scandium sesquiselenide (Sc2Se3) [#62]
functional: HSE06, on the structure from r²SCAN+rVV10
optical dielectric constant ε∞ calculated with HSE06: 8.99

Ti(SeO3)2 [#14]
functional: DFT-r2SCAN
net magnetization: 0.00 μB per atom

chalcopyrite ZnSiAs2 [I-42d], temperature: 300
functional: DFT-PBEsol
c-axis lattice thermal conductivity at 300 K (BTE, PBEsol): 17.52 W/m·K
measured: thermal conductivity = 0.14 W/(cm K) (300 K)

MgRuSn4 [#140]
functional: DFT-r2SCAN
heat of formation: -0.18 eV atom⁻¹

YCoNi [#74]
functional: r²SCAN, Reuss's bound at 300 K
bulk modulus in the Reuss approximation at T = 300 K from the r2SCAN meta-GGA: 104.0 GPa

Fe3InGe2 [#191]
functional: r²SCAN+DMFT at 600 K with a fixed double counting, paramagnetic, from the conductivity under 0.5 eV
DMFT plasma frequency from the optical conductivity below 0.5 eV: 3.89 eV

tin sesquiselenide (Sn2Se3) [#164]
functional: DFT-r2SCAN
ρ(300 K) for 8 nm × 8 nm wire from r2SCAN: 140.2 μΩ cm

Ni2Mo3O8 [P63mc]
functional: Meep, on r²SCAN+U with the gap of HSE06
WGP extinction ratio at 365 nm: 6.6 dB
wire-grid polarizer transmittance at 365 nm: 86 %

LiZn2F5 [#63]
functional: perturbation theory (r²SCAN)
electronic contribution to the dielectric constant as entered in AMSET: 2.2

HfVSi [#139]
functional: DFT-r2SCAN
B0: 150 GPa

Sc2GeSe [#166]
functional: DFT-r2SCAN
remark: without scattering by electrons; metallic, and in good metals electrons carry most of the heat; the lattice part leaves out scattering by electrons, so may be too high
electronic thermal conductivity LσT at 300 K (Wiedemann–Franz): 29.00 W/m·K
aa component of the lattice thermal conductivity tensor at 300 K (BTE with r2SCAN force constants): 14.99 W/m·K
lattice thermal conductivity along the b axis at 300 K (BTE, r2SCAN): 14.99 W/m·K
c-axis κ_lat at 300 K from first-principles Boltzmann transport (r²SCAN): 13.90 W/m·K
r2SCAN-BTE orientationally averaged lattice thermal conductivity at 300 K in the isotopically pure limit: 16.13 W/m·K
phonon thermal conductivity κph in the direction where it is highest, from the Boltzmann equation with r2SCAN at 300 K: 14.99 W/m·K

LuPd2Si [Pnma]
functional: DFT-r2SCAN
B0: 145 GPa

WAlSi [P3212]
functional: the Boltzmann equation for a metal (on r²SCAN's electron-phonon coupling, with PBEsol's spin-orbit correction)
300 K mean free path of conduction electrons: 4.2 nm
resistivity due to electron-phonon scattering at 300 K: 52.51 μΩ cm
electrical resistivity of a square nanowire 8 nm wide at 300 K (r2SCAN, with any SOC correction): 40.9 μΩ cm
Drude relaxation time at 300 K (r2SCAN, with any spin-orbit correction): 9.9 fs
resistivity anisotropy ρ_max/ρ_min (r2SCAN, with any spin-orbit correction): 2.39
phonon-limited resistivity at 300 K along the most conductive direction (r2SCAN, with any spin-orbit correction): 32.15 μΩ cm

MgCrO4 [C2/m]
functional: DFT-HSE06
net magnetization: 0.00 μB per atom

MgFe3Cr8O16 [P-4m2]
functional: r²SCAN+U, with HSE06's ε∞
max. Gamma-point phonon frequency (incl. LO/TO splitting): 718 1/cm

La2Ni2In [P4/mbm]
functional: r²SCAN, for the best-conducting or the mean polarisation
remark: above a zero of ε1 at 1.17 eV that is too damped to count
ħω_p of the lowest plasmon (most conductive polarisation or polarisation average): 12.28 eV

NdAg2Si2 [#139]
functional: DFT-r2SCAN
density ρ: 7.23 g cm⁻³
E_hull (compound itself excluded from the hull): -27 meV atom⁻¹
density of states at the Fermi level: 0.22 per eV per atom

Hf2ZrCo9 (01-15) surface [#166]
functional: DFT-r2SCAN
workfunction: 4.03 eV

NdScGe (001) surface [#139]
functional: r²SCAN+rVV10
γ_surf: 0.92 J/m²

Th5Ge4Se [Immm], (010) surface
functional: DFT-r2SCAN
workfunction: 3.38 eV

delafossite LuAgO2 [#166]
functional: DFT-HSE06
clamped-ion dielectric permittivity ε(∞): 4.31
frequency of the lowest Γ-point optical mode: 78 1/cm
max. Gamma-point phonon frequency (incl. LO/TO splitting): 644 1/cm

YThCo4B4 [P4/mmm]
functional: DFT-r2SCAN
B0: 166 GPa

defect chalcopyrite mercury gallium sulfide
functional: DFT-r2SCAN
remark: without LO-TO splitting
ω_max(Γ): 363 1/cm

cubic K2Sn2O3
functional: r²SCAN+rVV10
heat of formation: -1.64 eV atom⁻¹